## C3H8NaO6P in P21/c, #14
r2SCAN+rVV10 results
bulk over shear modulus: 1.84
longitudinal sound speed: 4.65 km/s
transverse sound speed: 2.61 km/s
mean sound speed: 2.90 km/s
Debye temperature: 414 K
minimum lattice thermal conductivity: 1.3 W/(m K)

## C28H28N2Ni2O14 in P-1
r2SCAN+rVV10 results
quadrupole coupling size (Ni): 6.20 MHz
highest NQR line (Ni): 3.27 MHz